Task: estimate the r²SCAN on r²SCAN+rVV10 geometries result for a C atom (in CO; bonded to O, and to 2 Ru and Al of the surface) of reacted Cr(CO)6 (split into C5CrO5 (on Al and Ru) and CO (on Al and Ru)) on clean (110) surface of RuAl (adsorbed at a surface density of 1.00 × 10¹⁴ per cm²) (remark: other products may be lower).
Answer: Bader atomic charge q(C) in the electronic ground state 0.55 e, Bader atomic charge q(C) in the core-hole final state, hole charge counted -0.12 e and increase in the adsorbate's Bader electron population with the core hole (an overestimate of the charge transfer) 1.10

Q: What does HSE06-D3(BJ)//r²SCAN+rVV10 give for bis(ethylcyclopentadienyl)ruthenium adsorbed on a full inhibitor layer of acetylacetone (enol) (bound by Hacac + OH* → C5H7O2* + H2O; 2.8 per nm²) on native cobalt oxide, modelled as wurtzite CoO(0001) with 5.7 bridging OH/nm² (slab cell with a surface area of 1.40 nm²) (remark: not checked against measurements)?
A: The adsorption energy of the intact molecule, negative when bound is -0.75 eV.

Q: What does r²SCAN on r²SCAN+rVV10 geometries give for an F atom (bonded to Si; one of 2 alike) of intact adsorbed SiF4 on bare C54-TiSi2(001) (coverage 0.64 per nm²) (remark: the thin slab distorts; the surface is metastable, as it has a lower form; a bond of the surface opens)?
A: The Bader atomic charge q(F) in the electronic ground state is -0.83 e, the Bader atomic charge q(F) in the core-hole final state, hole charge counted is -0.04 e and the increase in the adsorbate's Bader electron population with the core hole (an overestimate of the charge transfer) is 0.65.

Q: What does DD-PBE0 on HSE06 geometries give for Zn_In in ZnGaInO4 [No. 10] (Ga and Zn ordered in rows, charge 0, spin 1/2, on the In site with 6 O at a mean 2.19 Å, about C2h symmetry, nucleus: O with 2 Zn at 2.00 to 2.04 Å and 2 In at 2.18 Å, with the most spin, mean of 4 alike)?
A: The ¹⁷O isotropic hyperfine coupling constant is -23.5 MHz, the oxygen-17 anisotropic hyperfine constant b, defined by A∥ = a + 2b is -31.9 MHz, the quadrupolar coupling constant χ of oxygen-17 is -3.76 MHz and the Voronoi spin population of the atom is 0.196 electrons.

Task: estimate the ωB97M-V//r²SCAN+rVV10 result for the reaction Si-H* + SiMe3(NMe2) → Si-NMe2* + SiHMe3 (SiMe3(NMe2) = (dimethylamino)trimethylsilane) on 2×1 reconstruction of Si(100) with one NH2 and one H coadsorbed on each dimer and NH2 at the same end of every dimer in a row (slab cell with a surface area of 1.18 nm²) (remark: not checked against measurements).
Answer: reaction energy with the products still adsorbed, referenced to the separated reactants -0.30 eV, overall reaction energy, separated reactants to separated products 0.03 eV and desorption energy of the gaseous by-product 0.33 eV

Q: What does ωB97M-V/SMD//B3LYP-D4 with no outer waters give for [GeCl5(H2O)]- (solvent: water) (oct., spin mult. 1)?
A: The intrinsic atomic orbital (IAO) charge of the Ge atom is 1.00 e, the mean partial charge per chlorine ligand in the intrinsic atomic orbital basis is -0.44 e, the net charge on the water ligand from IAO population analysis is 0.19 e and the highest IAO charge on any H atom is 0.433 e.

Q: What does PBE0-D3(BJ) on r²SCAN+rVV10 geometries give for the reaction P-O + H2 → P-H + H-O of one molecule with one P-O bond in P-doped silica glass (PSG, atomic P/Si = 1/8, Si32P4O74 supercell) (for one 1.58 Å P–O bond chosen for a low-energy transition state, attacked P bonded to 4 O, leaving O bonded to 1 P and 1 Si with a bond angle of 143°) (remark: the glass is a bond-switching model)?
A: The computed E_g(Γ) before the molecule arrives is 7.79 eV, the computed zone-centre energy gap of the cell before the neighbouring molecule reacts is 7.82 eV and the computed band gap E_g of the simulation cell (Γ point, product) is 7.74 eV.

Q: What does r²SCAN+rVV10 give for polar orthorhombic (Pca21) HfO2 with La on 12.5% of the cation sites, Ti on 6.25% of the cation sites and compensating vacancies on 3.12% of the O sites (stress-free, one quasi-random Hf26La4Ti2O62 cell, uniform polarization reversal with the polar and spacer layers swapping roles) (remark: the polar phase is strongly distorted)?
A: The mean anion displacement between the two polarization states, relative to the cations is 0.414 Å and the effective charge of an anion over its travel is -1.97 e.

Q: What does r²SCAN+rVV10 give for an antiparallel bilayer of SnSe2 with its upper layer shifted 1/6 of the cell's long diagonal from AbC CbA stacking (at -4% biaxial strain, sites lettered from the bottom, anions in capitals, AbC AcB is at 1/3) (remark: not checked against measurements)?
A: The energy measured from that of the AbC AcB stacking sequence is 45.24 meV per unit cell, the vertical distance between the nearest atomic planes of adjacent layers is 3.581 Å and the potential step (top vacuum minus bottom vacuum) is 3.2 mV.

Task: estimate the RPBE result for Ti_5 cluster on the clean TiN(100) surface (most stable cluster geometry obtained, surface reaction not included) (remark: the same calculation in r2SCAN+rVV10 missed its lab check).
Answer: cluster binding energy per atom vs. separated adatoms on the surface (positive = bound) 1.29 eV, formation energy per atom relative to the bulk metal 1.06 eV, per-atom atomisation energy of the adsorbed cluster into gas-phase atoms, leaving the clean slab 3.75 eV and dissociation energy into adsorbed 3-atom and 2-atom clusters 2.22 eV

Q: What does r²SCAN-D4//ωB97X-D3(BJ) give for the gas-phase ion-pair formation e⁻ + Hdmae → NMe2⁻ + CH2CH2OH⁺ (rearranged) + e⁻ (parent molecule: 2-dimethylaminoethanol) (remark: not checked against measurements)?
A: The thermochemical threshold E_th(0 K) is 9.06 eV.

Q: What does r²SCAN+rVV10 give for the reaction C3H9Si* + NH3 → C3H11NSi + H* at a full inhibitor layer of (dimethylamino)trimethylsilane (bound by SiMe3(NMe2) + H* → SiC3H9* + C2H7N; 0.7 per nm²) on methyl-functionalized amorphous SiO2 (model of SiOCH) with 2.8 Si-CH3/nm² and 1.4 OH/nm² (slab cell with a surface area of 1.45 nm²) (remark: this method missed its lab check on layers' densities and losses; one patch of a glass that a learned potential made; the slab may have a lower form)?
A: The activation energy from the adsorbed state is 1.39 eV, the energy of the transition state with respect to the separated reactants is 1.03 eV, the reaction energy with the products still adsorbed, referenced to the separated reactants is 0.14 eV, the overall reaction energy, separated reactants to separated products is 1.00 eV and the desorption energy of the gaseous by-product is 0.86 eV.

Task: estimate the ωB97M-V/SMD//B3LYP-D4 result for the aqueous cleavage of the Si-Si bond of Si(OSiH3)(SiH3)(OH)-SiH3 (a cluster model of silicon with oxygen) by F⁻ (3 further explicit waters, etchant at 1 mol/L, associative path) (remark: this method missed its lab check).
Answer: ΔE‡_elec(gas) contribution to ΔG‡ (25 °C) -80.2 kJ mol⁻¹, implicit solvation contribution to the free energy barrier at 25 °C 55.0 kJ mol⁻¹, ΔZPVE term in ΔG‡ (25 °C) 13.4 kJ mol⁻¹, thermal enthalpy correction to ΔG‡ (excluding ZPE) at 25 °C -3.9 kJ mol⁻¹ and −TΔ‡S (25 °C) 64.2 kJ mol⁻¹

Task: estimate the ωB97M-V//ωB97X-D3(BJ) result for the gas-phase dissociation SnF(NH2)3⁻ → Sn(NH2)3⁻ + F (remark: not checked against measurements).
Answer: ΔE_diss(0 K) 3.54 eV

Task: estimate the ωB97M-V//ωB97X-D3(BJ) result for the gas-phase dissociative ionization e⁻ + GeH(NH2) → GeH⁺ + NH2 + 2 e⁻ (remark: not checked against measurements).
Answer: thermochemical threshold E_th(0 K) 11.42 eV

Q: What does PBE0-D3(BJ)/SMD//B3LYP-D4 give for water-induced Si–C bond rupture in a low-κ organosilicate modeled as a Si(CH3)3-CH3 cluster in aqueous solution (3 further explicit waters, in pure water, dissociative path) (remark: this method missed its lab check; no saddle was found, so a constrained structure stands in for it)?
A: The free energy of the second transition state (Si–O bond formation and hydrogen transfer) with respect to the isolated reactants at 25 °C is 208.5 kJ mol⁻¹.